cassiterite (stannic oxide), Zn_Sn center, direction-averaged, q = -2, n_def = 1e20 cm⁻³, carrier-phonon scattering not included by PBEsol (partly with r2SCAN force constants) + T-matrix and Boltzmann transport (remark: the same calculation in r2SCAN missed its lab check on dopants that give free carriers; the defect's scattering is probably a little low; the change in the bonds probably reaches beyond the atoms calculated) => relative lowering of the 300 K lattice thermal conductivity 16 %, 300 K thermal resistivity rise due to defects 5.0 m K/kW